At the r²SCAN+rVV10 level, the HfN/o-Hf0.5Zr0.5O2/HfN stack in short circuit ((001)-oriented Pca2_1 film, Hf-terminated (111) electrodes) (8 cation planes thick, ordered alloy, rock-salt HfN strained to fit the film, abrupt single-domain model, polarization counted from cubic fluorite, polarized from bottom to top, with one O moved from the film's outermost layer into the electrode at the top interface, one per 79 Å², neutral cell) (remark: not checked against measurements; the electrode is strained by up to 5.3%; the film became distorted at an interface) shows a distance of the closest zirconium atom from the vacancy site in the optimised geometry of 1.95 Å, a distance of the closest oxygen atom from the vacancy site in the optimised geometry of 2.25 Å, a distance of the closest hafnium atom from the vacancy site in the optimised geometry of 2.04 Å, a shortest O–N separation of the relocated O after relaxation of 2.16 Å and a shortest O–Hf separation of the relocated O after relaxation of 1.95 Å.